DFT-r2SCAN gives monoclinic Rb3Nb2S11 (C2/c, monoclinic) (remark: doubtful: the differences between the cells may be largely numerical noise or rounding) a me* of 3.77 mₑ. DFT-HSE06 predicts that PdGe2 (Cmce) (+3% uniaxial strain along [001]) has a theoretical electronic band gap of 0.00 eV. DFT (LDA) predicts that trigonal MgHgZn4Te6 (P3m1, trigonal) has a me* of 0.07 mₑ. DFT-HSE06 predicts that rhombohedral TlGaF6 (R-3, rhombohedral) ((0001)-plane biaxial strain: +1.5%) has a theoretical electronic band gap of 4.90 eV. HSE06+D3 gives triclinic C4H8N2O2Se (P-1, triclinic) a theoretical electronic band gap of 3.40 eV. PET-OMat-S (machine-learned potential) predicts that UCr2 (Fd-3m) (remark: without LO-TO splitting) has a highest-frequency Γ mode without LO–TO splitting of 356 cm⁻¹. DFT-r2SCAN gives monoclinic TaTiW4 (C2/m, monoclinic) (ε_[010] = -0.8%, uniaxial) a lattice constant a of 10.20 Å, a unit-cell parameter b of 3.153 Å, a cell length c of 6.366 Å, a mass per unit volume of 16.46 g/cm³, a mean nearest-neighbour distance of 2.727 Å and a shortest center-to-vertex distance in the Ti coordination polyhedron of 2.787 Å. DFT-PBEsol predicts that triclinic CaNbVO6 (P-1, triclinic) (ordered P-1 structure with 33% unlike-atom pairs) (remark: doubtful: it relaxed to a cell whose proportions differ from the given one's by over 8%) has a formation energy from the elements of -2.76 eV per atom. TM gives trigonal CS2 (carbon disulfide) (P-3m1, trigonal) a D(E) averaged from about 0.2 eV below to about 0.2 eV above EF of 0.370 states/eV per atom and a mean Fermi velocity ⟨vF⟩ of 7.275 10⁵ m/s. DFT-PBEsol gives monoclinic CdAsP (C2, monoclinic) an atomic volume of 20.6 Å³ per atom. DFT-PBEsol gives monoclinic Ag2CdSiS2Se2 (C2, monoclinic) (ε_[010] = +1.6%, uniaxial) a me* of 0.12 mₑ. MACE-MPA-0 (machine-learned potential) predicts that rhombohedral MnFe3Si4 (R3, rhombohedral) ((0001)-plane biaxial strain: +0.8%) has an atomic volume of 11.2 Å³ per atom.